With transition-state theory on RPBE//r2SCAN+rVV10, we obtain for the etch step (*Si)3SiH + I(g) → (*Si)3Si• + HI(g) (I• taking H) on Si(111) surface with each topmost Si atom bonded to one H atom (1.15 nm² cell) (remark: r2SCAN+rVV10 missed its lab check on barriers; semilocal DFT tends to lower or remove radicals' barriers; the products lie above the transition state; the saddle may be that of another motion) a log10 of the elementary-step rate constant in s⁻¹ from the adsorbed state at T = 25 °C of 7.6, a log10 of the elementary-step rate constant in s⁻¹ from the adsorbed state at T = 250 °C of 10.5 and a log10 of the elementary-step rate constant in s⁻¹ from the adsorbed state at T = 600 °C of 12.0.

With transition-state theory on ωB97M-V//r2SCAN+rVV10, we obtain for the reaction O-SiMe3* + H2O2 → O-SiMe2(OMe)* + H2O (oxidant's insertion; following O-H* + SiMe3(NMe2) → O-SiMe3* + HNMe2; the grafted Si is bonded to one O of the surface) on hydroxylated α-cristobalite SiO2(101) with 4.9 single silanols per nm² (1.63 nm² cell) (remark: not checked against measurements) a log10 k_ads→TS (k in s⁻¹) at 300 °C of -6.3 and a log10 k_ads→TS (k in s⁻¹) at 400 °C of -3.7.

Calculations on the reaction SiH3CH3(g) → SiH2CH3* + H* (dissociative adsorption) at the two atoms of one dimer (bare Ge and bare Ge) on otherwise H-covered Si(001)-2×1 (2.36 nm² cell) with transition-state theory on HSE06-D3(BJ)//r2SCAN+rVV10 (remark: r2SCAN+rVV10 missed its lab check on barriers) yield a log10 k_ads→TS (k in s⁻¹) at 800 °C of 9.6 and a log10 k_ads→TS (k in s⁻¹) at 1000 °C of 10.0.